Calculated properties

Hf2N2S [P-3m1], P on S's site, in the growth that favours it most by r2SCAN with HSE06 band edges => defect formation energy of the 0 charge state for EF at the valence band edge 1.28 eV, defect formation energy of the -1 charge state for EF at the valence band edge 1.29 eV
Y6WO12 [R-3], interstitial H, in the growth that favours it most by r2SCAN with HSE06 band edges => defect formation energy of the +1 charge state for EF at the valence band edge -1.84 eV, defect formation energy of the 0 charge state for EF at the valence band edge 1.89 eV, defect formation energy of the -1 charge state for EF at the valence band edge 5.24 eV